Crystal	Symmetry	System	Method	Remark	Result
ScAl	Pm-3m	Sb migration by the vacancy mechanism, on Al's site, paired with a vacancy of Al, rich limits set by the pure elements or spontaneous vacancies, ignoring other compounds	optB86b-vdW on r2SCAN geometries	the same calculation in r2SCAN missed its lab check; the whole cell distorts, so it may depend on the cell's size; an upper bound; diffusion in real samples may be far faster	activation energy of diffusion with equilibrium vacancies (Sc-rich) 2.59 eV; activation energy of diffusion with equilibrium vacancies (Al-rich) 3.54 eV
hydroxylated anatase TiO2(001), with 4.7 terminal OH per nm²	-	surface Ti atom (bonded to 5 O, and to O of the adsorbate; 1.7 Å below the adsorbate-free surface's top heavy atom) beside intact adsorbed MoO2Cl2, coverage 0.78 per nm²	r2SCAN ΔSCF on r2SCAN+rVV10 geometries	its lab check passed, but had no case like this; the real surface's full reconstruction is left out; its calibration, in a metal, may not carry over; less sure for a transition metal in a compound	core-level Ti 2p3/2 binding energy (from the vacuum level of the adsorbate-free surface, calibrated to one measured line) 463.67 eV
copper	Fm-3m, No. 225	Ta–Ta solute pair (both atoms on Cu lattice sites), 108-site supercell	RPBE on rescaled r2SCAN geometries	not checked against measurements; the interaction reaches far, so further shells and periodic images may matter; only an order of magnitude, with no vibrational entropy	log10 of the equilibrium pairing constant (the pairs' concentration over the product of the lone atoms', all per host atom, in dilute solution at 100 °C) 4.9; log10 of the equilibrium pairing constant (the pairs' concentration over the product of the lone atoms', all per host atom, in dilute solution at 400 °C) 3.2
amorphous oxide of Ga and Zn in the atomic ratio 2:1	-	Ga atom (bonded to 4 O; 4.00 Å from the defect) at an O vacancy holding one H (charge +1; as H on metal; the missing O was bonded to 2 Ga and 2 Zn; nearest metals Ga at 2.2 Å, Zn at 2.4 Å, Ga at 2.4 Å, Zn at 2.6 Å and Ga at 3.5 Å)	r2SCAN	such values missed their lab check; a learned potential made the glass	quadrupole coupling C_Q of ⁷¹Ga -15.1 MHz; field-gradient asymmetry η 0.69
bare Ir(111) surface	-	ordered monolayer of the carboxylic acid C7H6O2 (R-COOH → RCOO* + ½ H2, R = phenyl), 5.24 molecules per nm², 2 per cell	BEEF-vdW on rev-vdW-DF2 geometries	not checked against measurements; a thicker slab probably binds a little more strongly	reaction energy per molecule (from the uncoated surface and the gas, negative if favourable) -0.53 eV
H/Si(100)-(2×1) with one H at each end of every dimer	-	reaction Si-H* + Y(MeCp)3 → Si-Y(MeCp)2* + MeCpH (ligand exchange on a hydrogen-ended surface), 1.18 nm² cell	r2SCAN+rVV10	-	change in the cell's outward dipole (at the transition state, from the surface before the step) 0.56 e Å; Hirshfeld charge of the reacting Si atom (at the transition state) -0.02 e; Hirshfeld charge of the reacting H atom (at the transition state) -0.01 e; Hirshfeld charge of the reacting Y atom (at the transition state) 0.67 e; change in the cell's outward dipole (after the step, with any gaseous product gone, from the surface before the step) 0.63 e Å
freestanding (011)-oriented monoclinic HfO2 (P21/c) thin film with a thickness of 8 cation layers	-	with 3 × (O added as a peroxide) on each face per 37 Å² cell	r2SCAN+rVV10	not checked against measurements; the k-mesh can miss a band edge	electron affinity (from the bulk band edge, mean of both faces) 3.92 eV
W diffusion along the (21-31) twin boundary in hcp Ru	-	-	r2SCAN	this method missed its lab check	segregation energy from its most stable site in bulk Ru (negative if bound) -0.24 eV
Σ3 (111) symmetric tilt grain boundary about the [1-10] axis in CsCl-type NiAl, with Ru substituting for Al	-	7.04 solute atoms per nm²	r2SCAN	-	shortest Ru-Ni distance 2.60 Å; shortest Ru-Al distance 2.79 Å; Bader charge of the Ru solute -0.67 e; expansion normal to the boundary, relative to the clean one -0.07 Å
crystalline PbF2	Fm-3m	etch reaction PbF2(s) + 2 CH3OH(g) → Pb(OCH3)2(g) + 2 HF(g)	r2SCAN+rVV10	-	overall reaction energy per atom removed 3.57 eV
gas-phase ligand exchange ScCp2Cl + AlCl3 → ScCpCl2 + AlCpCl2	-	-	collision-limit rate theory on PBE0-D3(BJ)//ωB97X-D3(BJ)	not checked against measurements; no saddle was found, and the real rate may be far lower; the pair may be trapped as a complex	log10 of an upper bound on the rate constant in cm³ molecule⁻¹ s⁻¹ (100 °C, high-pressure limit) -14.1; log10 of an upper bound on the rate constant in cm³ molecule⁻¹ s⁻¹ (200 °C, high-pressure limit) -12.8; log10 of an upper bound on the rate constant in cm³ molecule⁻¹ s⁻¹ (300 °C, high-pressure limit) -11.9; log10 of an upper bound on the rate constant in cm³ molecule⁻¹ s⁻¹ (400 °C, high-pressure limit) -11.3
monoclinic P21/c HfO2 co-doped with Y (12.5%) and Mo (6.25%) on the cation sublattice	-	stress-free, one quasi-random Hf26Y4Mo2O64 cell	r2SCAN+rVV10	-	effective coordination number of Y 6.7; mean bond length of Y 2.250 Å; effective coordination number of Hf 6.6; mean bond length of Hf 2.126 Å; effective coordination number of Mo 5.9; mean bond length of Mo 1.956 Å